Calculated properties

According to DFT-PBEsol, the (001) surface of rutile MoO2 [P42/mnm] (7.9 Å film) has a computed E_gap of 0.00 eV. At the revPBE level, Li2TaNbO6 [C2] shows a computed E_gap of 3.85 eV. According to DFT-PBE, TiPd2PtSi3Ge [Pm] has a computed E_gap of 0.00 eV. At the HSE06@PBE level, In2GaAl2As5 [Cm] shows a computed E_gap of 1.29 eV.